Calculated properties

Q: What does HSE06 give for Na2HgGeS4 (#121)?
A: The computed minimum direct band gap is 2.55 eV.